Simulation summary

## Ta2NbPO2 (Pm, no. 6)
r²SCAN results
electronic DOS in a window of about ±0.2 eV centered on the Fermi energy: 0.341 states/eV per atom

## Ta2PdSe6, sheet, -1.6% uniaxial strain in its plane, at right angles to a shortest lattice vector
GGA-PBEsol results
electronic DOS in a window of about ±0.2 eV centered on the Fermi energy: 0.177 states/eV per atom
ΔE vs. the undeformed cell: 2.324 meV atom⁻¹
uniaxial stress as force per unit width (positive for tension): -1.307 N/m

## L12 YAl3 (Pm-3m)
GGA-PBEsol results
electronic DOS in a window of about ±0.2 eV centered on the Fermi energy: 0.308 states/eV per atom
average Fermi velocity: 7.880 10⁵ m/s
Voigt–Reuss–Hill shear modulus: 65.47 GPa
aggregate Young's modulus Y (VRH): 154.8 GPa
C11: 164.7 GPa
C12: 39.48 GPa

## Ga3AsSb2 (P3m1, no. 156), on the lattice of In3AsSb2
r²SCAN results
remark: doubtful
electronic DOS in a window of about ±0.2 eV centered on the Fermi energy: 0.046 states/eV per atom

## Ta5VN3 (tantalum vanadium nitride) (Cm, no. 8)
WC results
electronic DOS in a window of about ±0.2 eV centered on the Fermi energy: 0.410 states/eV per atom

## TaCr3Si4 (R3)
revPBE results
electronic DOS in a window of about ±0.2 eV centered on the Fermi energy: 0.909 states/eV per atom

## SnCSi6 (R3m, no. 160)
revPBE results
remark: doubtful
electronic DOS in a window of about ±0.2 eV centered on the Fermi energy: 0.080 states/eV per atom

## WReS4 (tungsten rhenium sulfide) (P-6m2, no. 187), on the lattice of WReSe4
GGA-PBEsol results
electronic DOS in a window of about ±0.2 eV centered on the Fermi energy: 0.407 states/eV per atom

## TiNbAlC (titanium niobium aluminum carbide) (P-6m2, no. 187), +1% biaxial strain in the (0001) plane, other dimensions held
PW91 results
electronic DOS in a window of about ±0.2 eV centered on the Fermi energy: 0.364 states/eV per atom

## TaNbN2 (C2/m), -1.6% uniaxial strain along [100]
r²SCAN results
electronic DOS in a window of about ±0.2 eV centered on the Fermi energy: 0.308 states/eV per atom
ΔE vs. the undeformed cell: 2.686 meV atom⁻¹
applied uniaxial stress (σ > 0 for tension): -4.897 GPa

## intermetallic AlPb (R-3m, no. 166)
optB86b-vdW results
electronic DOS in a window of about ±0.2 eV centered on the Fermi energy: 0.475 states/eV per atom
average Fermi velocity: 12.23 10⁵ m/s

## rock-salt TiN (Fm-3m), +3.6% biaxial strain in the (001) plane
LDA results
electronic DOS in a window of about ±0.2 eV centered on the Fermi energy: 0.426 states/eV per atom
average Fermi velocity: 6.996 10⁵ m/s
ΔE vs. the undeformed cell: 48.48 meV atom⁻¹
average in-plane stress (σxx + σyy)/2 (tensile > 0): 21.86 GPa

## LaBiFe2O6 (lanthanum bismuth iron oxide) (R32, no. 155), at 7.5 GPa
LAK results
electronic DOS in a window of about ±0.2 eV centered on the Fermi energy: 0.269 states/eV per atom
spin polarization around the Fermi energy: -29.80 %
maximum site-projected spin moment: 3.922 μB

## ZrTaSi2 (Pmm2)
GGA-PBE results
remark: doubtful: the average over energy may be far from the value at the Fermi level itself, and can even change the other way
electronic DOS in a window of about ±0.2 eV centered on the Fermi energy: 0.541 states/eV per atom

## intermetallic LiZn2 (P6/mmm, no. 191)
PBE+D3(BJ) results
electronic DOS in a window of about ±0.2 eV centered on the Fermi energy: 0.256 states/eV per atom
average Fermi velocity: 10.07 10⁵ m/s

## TiZr2TaSi4 (Pmmm)
GGA-PBEsol results
electronic DOS in a window of about ±0.2 eV centered on the Fermi energy: 0.500 states/eV per atom

## ZrAl3-type Pd3In (I4/mmm), started as I4/mmm (form 1)
revPBE results
remark: doubtful
electronic DOS in a window of about ±0.2 eV centered on the Fermi energy: 0.301 states/eV per atom

## CrNb2CN2 (Immm, no. 71), +3.6% biaxial strain in the (001) plane
GGA-PBEsol results
electronic DOS in a window of about ±0.2 eV centered on the Fermi energy: 0.552 states/eV per atom
spin polarization around the Fermi energy: 18.45 %
maximum site-projected spin moment: 1.952 μB
ΔE vs. the undeformed cell: 44.85 meV atom⁻¹
average in-plane stress (σxx + σyy)/2 (tensile > 0): 18.99 GPa

## intermetallic InCu2 (P-3m1, no. 164), on the lattice of AgCu2
r²SCAN results
electronic DOS in a window of about ±0.2 eV centered on the Fermi energy: 0.284 states/eV per atom

## CuGeO2 (P4/nmm, no. 129)
RPBE results
electronic DOS in a window of about ±0.2 eV centered on the Fermi energy: 0.271 states/eV per atom

## intermetallic ThIrAl (P-62m, no. 189)
r²SCAN results
electronic DOS in a window of about ±0.2 eV centered on the Fermi energy: 0.534 states/eV per atom

## Pd (Fm-3m), +1% uniaxial strain along [111]
RPBE results
electronic DOS in a window of about ±0.2 eV centered on the Fermi energy: 2.307 states/eV per atom
average Fermi velocity: 2.585 10⁵ m/s
ΔE vs. the undeformed cell: 0.775 meV atom⁻¹
applied uniaxial stress (σ > 0 for tension): 1.487 GPa

## NiRu (R-3m), on the lattice of NiFe
LDA results
electronic DOS in a window of about ±0.2 eV centered on the Fermi energy: 1.136 states/eV per atom
average Fermi velocity: 4.089 10⁵ m/s
maximum site-projected spin moment: 0.000 μB

## PtNi3Ge4 (Pm), -1% biaxial strain in the (100) plane
r²SCAN results
electronic DOS in a window of about ±0.2 eV centered on the Fermi energy: 0.319 states/eV per atom